First-principles data

## Heusler FeCo₂In (No. 225)
r2SCAN+rVV10 results
formation energy: 0.01 eV/atom

## rhombohedral GeHfO₃ (No. 160)
DFT-r2SCAN results
bulk modulus B0: 134 GPa

## CaZnP (C2/m)
DFT-HSE06 results
unit-cell parameter a: 9.820 angstrom
unit cell dimension b: 4.074 angstrom
cell length c: 6.542 angstrom
mass per unit volume: 3.526 g/cm^3
average nearest-neighbour interatomic distance: 2.619 angstrom
β (conventional cell): 100.9 °

## tetragonal AgHg₂GaTe₄ (No. 121), (001) plane strained biaxially by +2.4%, remaining dimensions unchanged
BEEF-vdW results
remark: without LO-TO splitting
highest-frequency Γ mode without LO–TO splitting: 163 cm-1